Computed values

Q: What does PBEsol on HSE06 geometries give for Al on Zr's site next to Si on Hf's site in HfZrO4 (Pc) (polar orthorhombic phase, Hf and Zr in alternate (001) planes, charge 0, spin 1/2, about C1 symmetry) (remark: a lower, rearranged state exists)?
A: The total spin-up minus spin-down population of the Al atoms is 0.00 electrons, the total spin-up minus spin-down population of the Hf atoms is 0.00 electrons, the total spin-up minus spin-down population of the O atoms is 1.02 electrons, the total spin-up minus spin-down population of the Si atoms is -0.01 electrons and the total spin-up minus spin-down population of the Zr atoms is -0.01 electrons.

Q: What does r²SCAN on HSE06 geometries give for Si on Al's site next to a vacancy of N in wurtzite AlN (P63mc) (charge +1, spin 1/2, about Cs symmetry)?
A: The total spin-up minus spin-down population of the Al atoms is 0.37 electrons, the total spin-up minus spin-down population of the N atoms is 0.28 electrons and the total spin-up minus spin-down population of the Si atoms is 0.35 electrons.

Task: estimate the DFT-HSE06 result for the (Al_La–Ge_La) defect complex in hexagonal lanthanum oxide (No. 164) (q = 0, S = 1/2, approximately C1 symmetry) (remark: this charge is never the stable one).
Answer: total spin-up minus spin-down population of the Al atoms 0.01 electrons, total spin-up minus spin-down population of the Ge atoms 0.51 electrons, total spin-up minus spin-down population of the La atoms 0.03 electrons and total spin-up minus spin-down population of the O atoms 0.45 electrons

Q: What does PBEsol on HSE06 geometries give for the (C_O–Ga_Al) defect complex in sapphire (alumina) (q = -1, S = 1/2, approximately C1 symmetry)?
A: The total spin-up minus spin-down population of the Al atoms is 0.09 electrons, the total spin-up minus spin-down population of the C atoms is 0.70 electrons, the total spin-up minus spin-down population of the Ga atoms is 0.02 electrons and the total spin-up minus spin-down population of the O atoms is 0.19 electrons.

Q: What does DD-PBE0 on HSE06 geometries give for Al on Si's site next to interstitial Li in α-quartz SiO2 (P3221) (charge -1, spin 1/2, about C1 symmetry) (remark: this charge is never the stable one)?
A: The total spin-up minus spin-down population of the Al atoms is 0.00 electrons, the total spin-up minus spin-down population of the Li atoms is 0.01 electrons, the total spin-up minus spin-down population of the O atoms is 0.46 electrons and the total spin-up minus spin-down population of the Si atoms is 0.53 electrons.